Calculated properties

[HISS] single sulfur vacancy close to the hBN/1L MoS₂ heterointerface, 1.5 Å into the monolayer MoS2 from interface 2, at a site bonded to 3 Mo (remark: one site in one model; shallow levels aren't counted; includes a wider rearrangement of the stack; a broken-symmetry spin state): ground-state charge for an electron chemical potential at the VBM of monolayer MoS₂ = 1 e, most stable charge state for EF at the CBM of single-layer MoS₂ = -1 e
[HISS] S vacancy with added 2 F near the interface of amorphous SiO2 on monolayer MoS2, 1.5 Å into the monolayer MoS2 from interface 1 (remark: one site in one model; shallow levels aren't counted; a nearby site is lower; a lower state of another sort isn't counted; the defect moves or rebonds away from this site; includes a wider rearrangement of the stack): ground-state charge for an electron chemical potential at the VBM of monolayer MoS₂ = 2 e, most stable charge state for EF at the CBM of single-layer MoS₂ = -1 e